r²SCAN run on Sc₂BaGe₃O₁₀ in P2₁/m, no. 11 finished: per-atom electron population of the occupied Ge(4p) states = 1.0, VBM-referenced center of mass of the occupied Ge 4p partial DOS = -3.74 eV, per-atom electron population of the occupied O(2p) states = 5.1, VBM-referenced center of mass of the occupied O 2p partial DOS = -2.02 eV
r²SCAN run on Pt₄Rh₃ in Immm, no. 71 finished: closest Pt–Pt contact distance = 2.73 Å, closest Rh–Rh contact distance = 2.73 Å
r2SCAN+U run on Mn₂CoSr₃O₉ in C2/m, no. 12 finished: logarithmic derivative of the magnetic moment with respect to volume = 0.11, bulk modulus (K) = 172 GPa
r²SCAN run on Ti₆BSe₂ in P6̄2m, no. 189 finished: bare intraband plasma frequency ħω_p = 2.26 eV, smallest principal Drude plasma energy ħω_p = 1.96 eV, position of the lowest plasmon resonance = 20.06 eV, solar-weighted absorptance of an optically thick sample = 42 %, daylight transmittance of a 10 nm film = 20 %, bandwidth of hyperbolic dispersion = 0.00 eV